First-principles data

| compound | space group | case | functional | remark | VBM depth below vacuum [eV] |
|---|---|---|---|---|---|
| TbBa$_{2}$SbO$_{6}$ | Fm$\bar{3}$m, #225 | (110) surface, 8.9 Å film | DFT-PBEsol | doubtful: the run may have ended in a false, metastable or unconverged electronic or spin state | 3.75 |